We ran r²SCAN on 2H-SiC (space group P63mc) and found that its ΔE relative to P3m1 is 3.18 meV per atom.